{"formula": "MgZn5S6", "sg": "R3, #146", "xc": "PBEsol", "effective mass of electrons [m_e]": 0.18}